Q: What does HSEsol give for RbTlSc2Te4 (P-6m2)?
A: The mean electron mass is 0.57 electron masses.

Task: estimate the GLLB-SC result for rhombohedral C₅N₄ (R3c, rhombohedral) (remark: doubtful).
Answer: mean electron mass 4.65 electron masses

Q: What does r2SCAN+D3(BJ)-ATM give for triclinic C₁₈H₁₂N₄ (P-1, triclinic) (at a pressure of 1 GPa)?
A: The mean electron mass is 1.03 electron masses.

Task: estimate the r2SCAN result for monoclinic AlScIn₂O₆ (C2/m, monoclinic).
Answer: mean electron mass 0.33 electron masses